Simulation summary

formula & space group & method & mean Bader basin volume V$_{Bader}$ of Ca [Å3] & mean Bader basin volume V$_{Bader}$ of Mn [Å3] & mean Bader basin volume V$_{Bader}$ of Sb [Å3] \\
\hline
Ca1 Mn1 Sb3 & Pbcm & DFT-r2SCAN & 15.0 & 13.9 & 33.4 \\